crystal	system	functional	remark	⁶⁷Zn quadrupole coupling constant (C_Q) [MHz]
amorphous InGaZnO4	Zn atom (bonded to 4 O; 3.72 Å from the defect) at an O vacancy holding one H (charge +1; as H on metal; the missing O was bonded to 2 In and 2 Zn; nearest metals In at 2.0 Å, Zn at 2.2 Å, Zn at 2.2 Å, In at 2.6 Å and Zn at 3.2 Å)	HSE06 on r2SCAN geometries	such values missed their lab check; a learned potential made the glass; the sign means little, as η is near 1	16.1